First-principles data

* cubic Ag2O (space group No. 224): HSE06 calculated E_gap 1.24 eV; vs experiment: band gap = 1.2 eV